First-principles data

Sc3CoNiPt [I4/mmm] by HISS (remark: doubtful) => ΔE_mix vs. P4/mmm Sc3CoNi2 and P4/mmm Sc3CoPt2 -31.59 meV/atom